## the reactant complex of the gas-phase ligand exchange Ru(acac)2(CO)2 + AlCl3 → Ru(acac)Cl(CO)2 + Al(acac)Cl2, singlet; acac: acetylacetonate
PBE0-D3(BJ)//ωB97X-D3(BJ) results
remark: not checked against measurements
H − H(separated reactants) at 298 K: -136.6 kJ mol⁻¹

## product complex for the gas-phase ligand-exchange reaction BHCl<sub>2</sub> + AlH<sub>3</sub> → BH<sub>2</sub>Cl + AlH<sub>2</sub>Cl, singlet
ωB97M-V//ωB97X-D3(BJ) results
remark: not checked against measurements
H − H(separated reactants) at 298 K: -207.5 kJ mol⁻¹

## the reactant complex of the gas-phase abstraction Ga(CH3)3 + NH2 → Ga(CH2)(CH3)2 + NH3, doublet
PBE0-D3(BJ)//ωB97X-D3(BJ) results
remark: not checked against measurements
H − H(separated reactants) at 298 K: -88.3 kJ mol⁻¹

## reactant-complex minimum on the gas-phase potential energy surface for the protolysis NbBr₅ + (CH₃)₂NNH₂ → Nb(CH₃N(CH₃)NH)Br₄ + HBr, singlet
PBE0-D3(BJ)//ωB97X-D3(BJ) results
remark: not checked against measurements
H − H(separated reactants) at 298 K: -101.1 kJ mol⁻¹